DFT results

r2SCAN's bands fitted to HSE06's (with spin-orbit coupling) predicts that LuCuO3 in Pnma has an E_g of the adopted band structure in HSE06 with spin-orbit interaction of 1.70 eV.
HSE06 hybrid DFT gives LiBeP in P6₃mc, no. 186 (temperature: 300, grain: 20) a lattice contribution to the thermal conductivity at room temperature, maximum over all directions (Boltzmann transport, HSE06) of 13.28 W/m-K, a HSE06-BTE average κ_lat at room temperature with no isotope scattering of 13.55 W/m-K, a relative weight of the four-phonon channel in the scattering of phonons that carry heat, from HSE06-based Boltzmann transport at room temperature of 7.4 %, a phonon mean free path at 50% cumulative lattice thermal conductivity at room temperature (BTE, HSE06) of 21.3 nm, a phonon thermal conductivity along a at room temperature from the BTE with HSE06 force constants of 13.25 W/m-K and a bb component of the lattice thermal conductivity tensor at room temperature (BTE with HSE06 force constants) of 13.25 W/m-K.
DD-RSH-CAM with spin-orbit coupling predicts that LiSrCuSiS₄ in Pc, no. 7 has a calculated minimum direct energy gap less the fundamental gap with the dielectric-dependent range-separated hybrid DD-RSH-CAM of 0.10 eV.
r2SCAN meta-GGA predicts that Ca₂TaN₃ in Cmc2₁, no. 36 has a magnetization M of 0.00 μB per atom.
HSE06+D3 gives RaGeAs₂ in I4̄2d, no. 122 a volume of 27.9 Å³/atom.
r2SCAN+rVV10 predicts that CdZnI₄ in I4₁cd, no. 110 (temperature: 300) has a largest principal value of the r2SCAN BTE lattice thermal conductivity tensor at room temperature of 0.32 W/m-K, an average lattice thermal conductivity κ_L at room temperature without isotope scattering (Boltzmann transport equation, r2SCAN) of 0.29 W/m-K, a four-phonon (4ph) share of scattering among the phonons responsible for heat transport at room temperature from the Peierls–Boltzmann equation in r2SCAN of 13.5 %, a κ-weighted median phonon MFP (r2SCAN, BTE, 300 K) of 15.1 nm, a κ_L along a at room temperature (BTE, r2SCAN) of 0.28 W/m-K and a lattice contribution to the thermal conductivity along b at room temperature (Boltzmann transport, r2SCAN meta-GGA) of 0.28 W/m-K.
a learned potential, quasi-harmonic to first order, on a structure that the potential relaxed and DFT didn't gives Sc₈CAs₆ in Fm3̄m, no. 225 a linear thermal expansion coefficient α_c at room temperature calculated with a machine learning interatomic potential of 9.4 ppm/K.
r2SCAN meta-GGA gives Zn₄Sn₃O₁₀ in P1̄, no. 2 a shear modulus of 46 GPa and a modulus of elasticity of 123 GPa.
r2SCAN meta-GGA predicts that NaSc2AsS2 in R-3m has a crystal density of 3.39 g/cm^3, an energy relative to competing phases of 38 meV/atom and a cohesive energy of 4.82 eV per atom.
r2SCAN meta-GGA predicts that the (110) surface of LiGaSn2N4 in I-42m (remark: may be polar) has a specific surface energy of 2.09 J/m^2.
GGA-PBEsol predicts that molybdenum difluoride dioxide in Fmm2, no. 42 has a PBEsol high-frequency refractive index n_∞ of 1.95 and a lowest momentum-conserving phonon energy for the band-edge transition of 11.7 meV.
r2SCAN meta-GGA gives a (32̄1̄2)-oriented surface of Zr₆N₇ in R3̄, no. 148 a work function Φ of 2.38 eV.